PBEsol run on the (21-34) twin boundary in hcp Hf (remark: not checked against measurements) finished: ideal work of separation = 3.39 J m⁻²